DFT results

r2SCAN gives a neutral O vacancy in BaY2O4 (Fd-3m) (28-atom cell) an average outward relaxation of the first-neighbor shell around the defect of 0.085 Å and a greatest distance moved by any host atom of 0.113 Å. r2SCAN predicts that a neutral Al vacancy (4-fold site) in Ba2In5Al3 (P-4m2) (30-atom cell) has an average outward relaxation of the first-neighbor shell around the defect of 0.148 Å and a greatest distance moved by any host atom of 0.196 Å. r2SCAN gives V(Si)⁰ in tetragonal YbPd2Si2 (I4/mmm) (25-atom cell) an average outward relaxation of the first-neighbor shell around the defect of 0.056 Å and a greatest distance moved by any host atom of 0.091 Å. r2SCAN gives a neutral Te vacancy in BaPdTe (P63/mmc) (24-atom cell) an average outward relaxation of the first-neighbor shell around the defect of 0.145 Å and a greatest distance moved by any host atom of 0.145 Å. r2SCAN gives V(O)⁰ (next to 4 Ni and 2 Zn) in monoclinic Ni4ZnO5 (C2/m) (30-atom cell) (remark: not the ground state) an average outward relaxation of the first-neighbor shell around the defect of -0.069 Å and a greatest distance moved by any host atom of 0.178 Å. r2SCAN predicts that V(N)⁰ (site 8 of 8) in monoclinic Hf3Zr4TiN8 (Cm) (48-atom cell) has an average outward relaxation of the first-neighbor shell around the defect of 0.034 Å and a greatest distance moved by any host atom of 0.044 Å. r2SCAN gives V(Te)⁰ (site 1 of 2) in monoclinic Ba2GeO2Te2 (P21/m) (28-atom cell) an average outward relaxation of the first-neighbor shell around the defect of -0.343 Å and a greatest distance moved by any host atom of 0.345 Å. r2SCAN gives V(K)⁰ in monoclinic RbKAgP (P21/m) (32-atom cell) an average outward relaxation of the first-neighbor shell around the defect of -0.053 Å and a greatest distance moved by any host atom of 0.542 Å. r2SCAN predicts that V(N)⁰ in tetragonal Ba2IrAgN (P4/mmm) (30-atom cell) has an average outward relaxation of the first-neighbor shell around the defect of -0.017 Å and a greatest distance moved by any host atom of 0.072 Å. r2SCAN gives V(Nb)⁰ in tetragonal Hf2Nb2CN3 (P4/mmm) (32-atom cell) an average outward relaxation of the first-neighbor shell around the defect of 0.035 Å and a greatest distance moved by any host atom of 0.142 Å. r2SCAN predicts that V(N)⁰ (next to 5 Hf and 1 Nb) in tetragonal Hf4NbN5 (I4/m) (30-atom cell) has an average outward relaxation of the first-neighbor shell around the defect of -0.015 Å and a greatest distance moved by any host atom of 0.102 Å. r2SCAN gives V(S)⁰ (next to 4 Mo) in Chevrel-phase YMo6S8 (30-atom cell) an average outward relaxation of the first-neighbor shell around the defect of 0.008 Å and a greatest distance moved by any host atom of 0.381 Å. r2SCAN gives V(As)⁰ (site 2 of 2) in orthorhombic Ga3NAs2 (C2221) (24-atom cell) an average outward relaxation of the first-neighbor shell around the defect of -0.175 Å and a greatest distance moved by any host atom of 0.566 Å. rVV10 gives a neutral Hf vacancy (site 3 of 4) in Hf4VS9Te (P3m1) (45-atom cell) an average outward relaxation of the first-neighbor shell around the defect of -0.252 Å and a greatest distance moved by any host atom of 0.896 Å. r2SCAN gives V(Cr)⁰ in tetragonal YMnCrSi2 (I-4m2) (25-atom cell) an average outward relaxation of the first-neighbor shell around the defect of -0.103 Å and a greatest distance moved by any host atom of 0.103 Å. r2SCAN gives V(Ti)⁰ (next to 3 Hf, 1 Ti and 12 Zn) in trigonal HfTi3Zn8 (P3m1) (36-atom cell) an average outward relaxation of the first-neighbor shell around the defect of 0.001 Å and a greatest distance moved by any host atom of 0.065 Å.